1. N substituting for O, with H added, near the a-Al2O3/a-InGaZnO4 interface, 2.7 Å into the amorphous InGaZnO4 from interface 2: HISS (remark: one site in one model; the defect moves or rebonds away from this site; an unsure charge correction; the passivant doesn't stay bonded at the defect; a nearby site is lower; a lower state of another sort isn't counted; includes a wider rearrangement of the stack; not checked against measurements) passivation reaction energy (negative if exothermic) exchanging atoms with H2 molecules (Fermi level at mid-gap of amorphous InGaZnO4) -1.36 eV
2. Ga vacancy with added 3 H near the interface of pseudomorphic Al0.25Ga0.75N on GaN(0001), 4.2 Å into the Al0.25Ga0.75N from interface 1, the Ga face, (0001), of GaN against Al0.25Ga0.75N: HISS (remark: one site in one model; not checked against measurements) passivation reaction energy (negative if exothermic) exchanging atoms with H2 molecules (Fermi level at mid-gap of GaN) -7.36 eV
3. N dangling bond (two Si back-bonds) carrying added H in the interface region of Si3N4 on polar GaN, 1.8 Å into the amorphous Si3N4 from interface 2, the N face, (000-1), of GaN against Si3N4: HISS (remark: one site in one model; a lower structure may be missing; not checked against measurements) passivation reaction energy (negative if exothermic) exchanging atoms with H2 molecules (Fermi level at mid-gap of GaN) -2.35 eV
4. O vacancy with added H near the interface of SiO2 on Si0.5Ge0.5(001) strained to Si, 0.3 Å into the Si0.5Ge0.5 from interface 1: r²SCAN (remark: one site in one model; not checked against measurements) passivation reaction energy (negative if exothermic) exchanging atoms with H2 molecules (Fermi level at mid-gap of Si0.5Ge0.5) 0.47 eV
5. near-interfacial V_O defect with one H atom added, a-La2O3 on a-SiO2, 6.0 Å into the amorphous SiO2 from interface 1: HSE06 (remark: one site in one model; includes a wider rearrangement of the stack; not checked against measurements) passivation reaction energy (negative if exothermic) exchanging atoms with H2 molecules (Fermi level at mid-gap of amorphous La2O3) 0.46 eV